Simulation summary

HSE gives interstitial F in bixbyite In2O3 (Ia-3) (charge 0, spin 1/2, about C1 symmetry, nucleus: In with 6 O at 2.10 to 2.23 Å, 2.11 Å from the atom with the most spin) a CQ(¹¹⁵In) of 145 MHz, an asymmetry of the EFG tensor of 0.71, a Voronoi spin population of the atom of -0.005 electrons, a PAW-sphere s spin population of the atom of -0.005 electrons, a site-projected net spin of p character (PAW sphere) of -0.006 electrons and an atomic d spin population ρd (PAW sphere) of 0.001 electrons.